With DFT-r2SCAN, we obtain for Mn3RuAl4 (space group Pmma, #51) a net spin moment of 0.00 μB/atom.